crystal, symmetry, method, V/N [Å3/atom]
Mg2SbAsO6, Cmcm, PBEsol, 13.0
Zn3Cd3S2Se4, P3m1, vdW-DF3-opt1, 24.0